AlGa$_2$N$_2$As [Pm, no. 6], neutral antisite Al on the Ga sublattice (site 3 of 4), 24-atom supercell, referenced to the pure elements by LDA (remark: doubtful: it includes the strain energy of another functional's geometry) → defect formation energy -1.09 eV